Simulation summary

formula; case; method; remark; E_B(Hf 4f7/2) (adsorbate-free surface E_vac = 0, calibrated to one experimental line) [eV]
hydroxylated (-111) surface of monoclinic HfO2 (2.3 terminal OH/nm², 2.3 bridging OH/nm², 2.3 H2O/nm²); "surface Hf atom (bonded to 6 O; 2.3 Å below the adsorbate-free surface's top heavy atom) beside intact adsorbed Hf(NMe2)4, at a coverage of 0.76/nm²"; PBEsol ΔSCF on r2SCAN+rVV10 geometries; "its lab check passed, but had no case like this; its calibration, in a metal, may not carry over; at best metastable, as a reacted form is lower; a bond of the surface opens; less sure for a transition metal in a compound"; 20.56